{"compound": "HgAgAsO4", "space_group": "I-4", "method": "DFT-HSE06", "calculated Eg [eV]": 1.66}
{"compound": "InAg2Ti", "space_group": "F-43m", "system": "in the unit cell of ZrAg2In", "method": "WC", "calculated Eg [eV]": 0.00}
{"compound": "RbCsGeCl4", "space_group": "I4mm", "method": "DFT-PBEsol", "calculated Eg [eV]": 1.38}
{"compound": "V2WTiGe2", "space_group": "P4mm", "method": "OFR2", "calculated Eg [eV]": 0.00}
{"compound": "CoFeB2", "space_group": "Imm2", "method": "DFT-PBEsol", "calculated Eg [eV]": 0.00}
{"compound": "MoBiN3", "space_group": "Cmcm", "system": "ε_biax = -2% in the (001) plane", "method": "DFT-r2SCAN", "calculated Eg [eV]": 0.46}
{"compound": "Rb6Te2SeS", "space_group": "P3", "method": "TM", "calculated Eg [eV]": 1.62}
{"compound": "KBaSrO6I", "space_group": "R3", "method": "DFT-HSE06", "calculated Eg [eV]": 4.02}